Hg4[B3O5(OH)]2·H2O (P1) was studied in r²SCAN, where its decomposition energy (negative if stable) equals 7 meV/atom. Within r²SCAN, LiBC2 (Cmcm) is found to have a decomposition energy (negative if stable) of 55 meV/atom and an E_coh of 6.03 eV atom⁻¹. Within r2SCAN+rVV10, ThSe (P4/nmm) is found to have a decomposition energy (negative if stable) of -75 meV/atom and a total density of states (TDOS) at EF of 0.63 per eV per atom. Na2(BF4)(BH4) (P1) was studied in r²SCAN, where its decomposition energy (negative if stable) equals 14 meV/atom. Within HSE06, CaHgO2 (R-3m) is found to have a decomposition energy (negative if stable) of -129 meV/atom. Within r²SCAN, VO2F (Cc) is found to have a decomposition energy (negative if stable) of 52 meV/atom. Within r2SCAN+rVV10, Nb2SnSb3 (Fmm2) is found to have a decomposition energy (negative if stable) of 37 meV/atom and a total density of states (TDOS) at EF of 0.53 per eV per atom. Ti2TlC (P63/mmc) was studied in r²SCAN, where its decomposition energy (negative if stable) equals -43 meV/atom and its total density of states (TDOS) at EF equals 0.28 per eV per atom. Within r²SCAN, Zr2MoTc3 (P63/mmc) is found to have a decomposition energy (negative if stable) of 32 meV/atom and a total density of states (TDOS) at EF of 1.08 per eV per atom. TiTeS (P3m1) was studied in vdW-DF3-opt2, where its decomposition energy (negative if stable) equals 32 meV/atom and its total density of states (TDOS) at EF equals 0.45 per eV per atom. CsH (P-6m2) was studied in r2SCAN+rVV10, where its decomposition energy (negative if stable) equals 25 meV/atom. Within r²SCAN, Rb2CoH5 (Cmcm) is found to have a decomposition energy (negative if stable) of 38 meV/atom.